{"formula": "In₂PAs", "sg": "No. 160", "case": "C_P (site 1 of 4), substituted fraction x = 1/12", "xc": "LDA", "remark": "doubtful: it includes the strain energy of another functional's geometry", "substitution energy E_sub [eV]": 3.46}
{"formula": "zirconium molybdenum sulfide (ZrMoS₄)", "sg": "No. 164", "case": "N_S (site 4 of 4), substituted fraction x = 1/32", "xc": "LDA", "remark": "doubtful: it includes the strain energy of another functional's geometry", "substitution energy E_sub [eV]": 1.88}
{"formula": "CsCl-type IrAl", "case": "Ti_Al, substituted fraction x = 1/16", "xc": "MACE-MPA-0 (machine-learned potential)", "substitution energy E_sub [eV]": 0.20}
{"formula": "barium strontium tantalum oxide (Ba₃SrTa₂O₉)", "sg": "No. 164", "case": "S_O (6-fold site), substituted fraction x = 1/27", "xc": "LDA", "remark": "doubtful: it includes the strain energy of another functional's geometry", "substitution energy E_sub [eV]": 3.11}
{"formula": "InAl₄PAs₄", "sg": "No. 160", "case": "Ge_As (site 3 of 4), substituted fraction x = 1/16", "xc": "LDA", "remark": "doubtful: it includes the strain energy of another functional's geometry", "substitution energy E_sub [eV]": 1.60}
{"formula": "potassium gold sulfide (KAuS₃)", "sg": "No. 15", "case": "Cs_K, substituted fraction x = 1/6", "xc": "AM05", "remark": "doubtful: it includes the strain energy of another functional's geometry", "substitution energy E_sub [eV]": -0.18}
{"formula": "VSn3S6Se2", "sg": "P2/m", "case": "Pb substituting for Sn (site 2 of 3), 1 in 6", "xc": "rVV10", "substitution energy E_sub [eV]": 0.79}
{"formula": "Sn₅S₆Se₄", "sg": "No. 8", "case": "P_Se (site 3 of 4), substituted fraction x = 1/8", "xc": "LDA", "remark": "doubtful: it includes the strain energy of another functional's geometry", "substitution energy E_sub [eV]": 1.62}
{"formula": "ruthenium boride (Ru₂B₃)", "sg": "No. 194", "case": "Al_B (6-fold site), substituted fraction x = 1/24", "xc": "HSE06", "substitution energy E_sub [eV]": 1.49}
{"formula": "scandium telluride (Sc₇Te)", "sg": "No. 63", "case": "S_Te, substituted fraction x = 1/4", "xc": "HSE06", "remark": "doubtful: it includes the strain energy of another functional's geometry", "substitution energy E_sub [eV]": -0.85}
{"formula": "epsilon-FeSi", "case": "Ni_Fe, substituted fraction x = 1/16", "xc": "WC", "remark": "doubtful: it includes the strain energy of another functional's geometry", "substitution energy E_sub [eV]": 0.08}
{"formula": "hafnium titanium germanide (Hf₃Ti₂Ge₃)", "sg": "No. 193", "case": "Bi_Ge, substituted fraction x = 1/12", "xc": "GAM", "remark": "doubtful: it includes the strain energy of another functional's geometry", "substitution energy E_sub [eV]": 2.49}